Computed values

## the second transition state in the aqueous cleavage of the Si-O bond of SiF3-OZr(OH)3 (a cluster model of a silicate of Zr) by water, 3 further explicit waters, in pure water, associative path; at this point: 2 H transfers
ωB97M-V/SMD//B3LYP-D4 results
Wiberg index of the scissile Si–O bond to the leaving group: 0.70
q_IAO(central Si): 1.98 e
IAO charge on the leaving O: -0.96 e

## amorphous In-Ga-Zn-O (In:Ga:Zn = 1:3:2), O atom (bonded to 1 Ga and 2 Zn at 1.80 to 1.99 Å), defect-free, quenched sample 8
LAK on r2SCAN geometries results
remark: such values missed their lab check; a learned potential made the glass
nuclear quadrupole coupling constant C_Q of ¹⁷O: 3.50 MHz

## HfSiO4 (hafnium orthosilicate) (I41/amd, No. 141), (B_Si + F_O) complex, charge -1, spin 1/2, about Cs symmetry, nucleus: Hf with 7 O at 2.09 to 2.32 Å and 1 F at 2.18 Å, 3.39 Å from the atom with the most spin
r2SCAN on HSE06 geometries results
remark: this charge is never the stable one; the isotropic part lacks core polarization
A_iso(¹⁷⁷Hf): 26.6 MHz
¹⁷⁷Hf dipolar HFC A_dip (A∥ = A_iso + 2A_dip): 1.14 MHz

## non-crystalline In-Ga oxide of metal composition In:Ga = 1:5, In atom (bonded to 6 O and 1 H; to 6 O without the defect; 1.94 Å from the defect) at interstitial H (charge -1; as H on metal; nearest metals Ga at 1.9 Å, In at 1.9 Å, Ga at 3.0 Å, Ga at 3.2 Å and Ga at 3.5 Å)
LAK on r2SCAN geometries results
remark: such values missed their lab check, which had only other elements; a learned potential made the glass; usually not the lowest form at this charge; the sign means little, as η is near 1
quadrupole coupling constant C_Q of ¹¹⁵In: -167 MHz

## O vacancy in amorphous In–Ga–O with a cation ratio In:Ga of 1:2, mean over samples
HISS + transition-state theory with r2SCAN prefactors results
remark: a learned potential made the glass; not checked against measurements
log10(D [cm²/s]) (q = +2, T = 100 °C): -25.2
log10(D [cm²/s]) (q = +2, T = 200 °C): -20.0
log10(D [cm²/s]) (q = +2, T = 300 °C): -16.6
log10(D [cm²/s]) (q = +2, T = 400 °C): -14.2

## an N vacancy near the interface of SiO2 on the polar faces of Al0.25Ga0.75N, 3.2 Å into the Al0.25Ga0.75N from interface 2, the N face, (000-1), of Al0.25Ga0.75N against SiO2, at a site bonded to 2 Al + 2 Ga
HSE06 hybrid DFT results
remark: one site in one model; this method missed its lab check
isotropic HFCC (69Ga) of the atom with the largest spin population, charge state +2: 365.6 MHz

## wurtzite AlN (P63mc), Sc on Al's site next to interstitial N, charge +2, spin 1/2, about Cs symmetry, nucleus: N with 1 N at 1.18 Å, 1 Al at 1.93 Å and 1 Sc at 2.34 Å, part of the defect and with the most spin, mean of 2 alike
DD-PBE0 on HSE06 geometries results
isotropic hyperfine parameter A_iso of ¹⁴N: 14.8 MHz
nitrogen-14 anisotropic hyperfine parameter (A∥ − a)/2: 23.1 MHz
¹⁴N nuclear quadrupole coupling constant: 4.98 MHz
N↑ − N↓ in the atom's Voronoi cell: 0.398 electrons

## low-density amorphous SiO2, reaction Si-O + NH3 → Si-NH2 + H-O of one molecule with one Si-O bond, at one 1.63 Å bond picked as typical, with the attacked Si bonded to 4 O, and the leaving O to 2 Si at an angle of 127° to the bond
transition-state theory on r2SCAN+rVV10 results
remark: not checked against measurements; the glass is a bond-switching model; other bonds change too; may be several orders of magnitude too high; includes the molecule's move from another atom, where it may react more easily; no tunnelling or back reaction
log10 of the rate constant in s⁻¹ from the pre-reaction complex at 25 °C: -27.0